1. P-6m2 NbN(10-11) on Fm-3m PtSn2(111): r²SCAN+rVV10 work of separation 2.63 J/m², shortest film–substrate distance 2.70 Å, ΔΦ (film relative to the substrate) -0.937 eV
2. film of rhombohedral arsenic (0001) on cubic strontium fluoride (111): r²SCAN+rVV10 with HSE06 band edges (remark: this method failed a lab check: a barrier's change between two metals on one substrate) n-type barrier height 3.90 eV, p-type barrier height 5.17 eV